According to PET-OMat-S (machine-learned potential), Sr2Fe2OSe2F2 [I4/mmm, No. 139] has an atomic volume of 18.2 Å³/atom.